We ran harmonic transition-state theory on optB88-vdW//rev-vdW-DF2 on the reaction SiH3SiH2* → SiH3* + SiH2* on Si-terminated HfSi(210) (axes b < c < a) (remark: the same calculation in rev-vdW-DF2 missed its lab check on barriers) and found that its 300 °C reverse rate constant per site at unit coverages, log10(k/s⁻¹) is 7.9. When the reaction HI* → H* + I* on Ru(0001) precovered with 1.3 dmpd per nm² (1.59 nm² cell, dmpd: 2,4-dimethylpentadienyl) is calculated with harmonic transition-state theory on r2SCAN+rVV10//rev-vdW-DF2 (remark: the same calculation in rev-vdW-DF2 missed its lab check on clean surfaces' barriers; the saddle is mainly another motion than the bond's breaking), the 300 °C reverse rate constant per site at unit coverages, log10(k/s⁻¹) is -10.6. We ran harmonic transition-state theory on r2SCAN+rVV10//rev-vdW-DF2 on chlorine transfer from SiCl₄* to the Sc/Si-terminated ScSi(010) surface (c < a < b axis convention) to give SiCl₃* and Cl* (remark: the same calculation in rev-vdW-DF2 missed its lab check on barriers; it probably has a faster way to split; no saddle, as the path falls straight to the products; a reactant or product has no intact minimum) and found that its 300 °C reverse rate constant per site at unit coverages, log10(k/s⁻¹) is -20.6. When CH₃N* → CH₃* + N* on Al/Cu-terminated θ-CuAl₂(101) is calculated with harmonic transition-state theory on r2SCAN+rVV10//rev-vdW-DF2 (remark: the same calculation in rev-vdW-DF2 missed its lab check on barriers; the surface itself rearranges; a lower minimum than the products' lies just after the saddle), the 300 °C reverse rate constant per site at unit coverages, log10(k/s⁻¹) is -10.0. When SiH₄(ads) → SiH₃(ads) + H(ads) on MoSi₂(112) (tetragonal, Si termination, F precoverage 16.9 nm⁻²) (1.24 nm² cell) is calculated with harmonic transition-state theory on RPBE//rev-vdW-DF2 (remark: the surface itself rearranges; the layer rearranges into a higher form than its reference, and a lower one may exist; the layer has a lower arrangement that the search missed; may include a further rebuilding of the surface), the 300 °C reverse rate constant per site at unit coverages, log10(k/s⁻¹) is 1.7. When the surface step AlH(CH₃)₂(ads) → AlH(CH₃)(ads) + CH₃(ads) on Al/Ir-terminated IrAl(110) with a preadsorbed CH₃ coverage of 7.8 nm⁻² (1.02 nm² cell) is calculated with harmonic transition-state theory on RPBE//rev-vdW-DF2 (remark: the surface itself rearranges; the layer rearranges into a higher form than its reference, and a lower one may exist; the saddle has no imaginary mode on a rigid slab), the 300 °C reverse rate constant per site at unit coverages, log10(k/s⁻¹) is 1.5. We ran harmonic transition-state theory on optB88-vdW//rev-vdW-DF2 on the reaction Hf(Cp)* + H* → Hf* + CpH* on Hf/N-terminated HfN(100) (remark: the same calculation in rev-vdW-DF2 missed its lab check on barriers; only an estimate, as no saddle converged) and found that its 300 °C reverse rate constant per site at unit coverages, log10(k/s⁻¹) is 9.2. When SiH₂I₂* → SiHI₂* + H* on Si-precovered Co/Si-terminated CoSi(100) (13.7 Si/nm²) (1.17 nm² cell) is calculated with harmonic transition-state theory on RPBE//rev-vdW-DF2, the 300 °C reverse rate constant per site at unit coverages, log10(k/s⁻¹) is -1.8 and the reactive sticking coefficient at 300 °C (log10) is -10.4. We ran harmonic transition-state theory on r2SCAN+rVV10//rev-vdW-DF2 on SiH₃Cl* → SiH₂Cl* + H* on Ni/Si-terminated NiSi(111) with 1.9 Me-amd per nm² (1.54 nm² cell, Me-amd: N,N'-dimethylacetamidinate) (remark: the same calculation in rev-vdW-DF2 missed its lab check on clean surfaces' barriers; the layer rearranges into a higher form than its reference, and a lower one may exist; the search may have missed a lower arrangement of the layer; the barrier may be too low, as DFT didn't follow the whole path; getting through the layer probably has a higher barrier) and found that its 300 °C reverse rate constant per site at unit coverages, log10(k/s⁻¹) is 2.1 and its log10 of the reactive sticking coefficient at 300 °C, neglecting site blocking by the layer is -0.3. When the reaction Si3H8* → SiH3SiHSiH3* + H* on Si-terminated Mo3Si(110) precovered with 7.4 Br per nm² (1.35 nm² cell) is calculated with harmonic transition-state theory on optB88-vdW//rev-vdW-DF2 (remark: the same calculation in rev-vdW-DF2 missed its lab check on clean surfaces' barriers; the layer rearranges into a higher form than its reference, and a lower one may exist; the saddle has no imaginary mode on a rigid slab), the 300 °C reverse rate constant per site at unit coverages, log10(k/s⁻¹) is 9.0. We ran harmonic transition-state theory on rev-vdW-DF2 on the splitting of surface-bound SiCl₂ into adsorbed SiCl and one chlorine adatom on the silicon-terminated (111) face of CoSi₂ precovered with 10.8 oxygen atoms per square nanometer (1.12 nm² cell) (remark: this method missed its lab check on clean surfaces' barriers; the surface itself rearranges; the layer rearranges into a lower form than its reference; an adsorbed state may be short-lived; the layer has a lower arrangement that the search missed; may include a further rebuilding of the surface; only an estimate, as no saddle converged; may be too fast, as any rise to the separated fragments isn't counted) and found that its 300 °C reverse rate constant per site at unit coverages, log10(k/s⁻¹) is 4.0. We ran harmonic transition-state theory on RPBE//rev-vdW-DF2 on the elementary step SiI₃N(CH₃)₂* → SiI₂N(CH₃)₂* + I* on the Si-terminated ZrSi₂(021) surface, axes c < a < b and found that its 300 °C reverse rate constant per site at unit coverages, log10(k/s⁻¹) is 1.5 and its reactive sticking coefficient at 300 °C (log10) is -11.2.